First-principles data

At the r2SCAN+rVV10 level, Cu2SiTe2Se [No. 9] shows a bulk modulus K of 65 GPa.

According to r2SCAN, LiHoSe2 [No. 166] has a bulk modulus K of 45 GPa.

According to r2SCAN, rhombohedral Ni3Se2 [R32] has a bulk modulus K of 117 GPa.

At the r2SCAN level, Y3MgO [No. 221] shows a bulk modulus K of 74 GPa.

According to r2SCAN, La11Ir4In9 [No. 65] has a bulk modulus K of 56 GPa.

According to r2SCAN, Ba2PdSn3 [P6/mmm] has a bulk modulus K of 43 GPa.

At the r2SCAN+U level, NaNiCo3O8 [No. 12] shows a bulk modulus K of 67 GPa.

According to r2SCAN+rVV10, thortveitite-type scandium disilicate has a bulk modulus K of 175 GPa.

According to r2SCAN, Sr2Ir2Ge [Immm] has a bulk modulus K of 89 GPa.

According to r2SCAN, perovskite YTiO3 has a bulk modulus K of 194 GPa. Experimentally, it has a bulk modulus of 163 GPa (GdFeO3-type perovskite, isothermal, from high-pressure compression).

At the r2SCAN level, CaMnO2 [R-3m] shows a bulk modulus K of 137 GPa.

At the r2SCAN level, calcium thiogallate [No. 66] shows a bulk modulus K of 44 GPa.

At the r2SCAN+U level, Egyptian blue [No. 130] shows a bulk modulus K of 110 GPa.

According to r2SCAN, La2Mn3FeSi4 [No. 115] has a bulk modulus K of 92 GPa.

According to r2SCAN+rVV10, Pt2ZnGa2 [P-3m1] has a bulk modulus K of 162 GPa.

At the r2SCAN level, NiSbO4 [No. 65] shows a bulk modulus K of 200 GPa.